First-principles data

Task: estimate the PBEsol result for the (0 0 1) facet of TiN (6.4-Å-thick slab) (remark: doubtful: it includes the strain energy of another functional's geometry).
Answer: specific surface energy 1.55 J m⁻²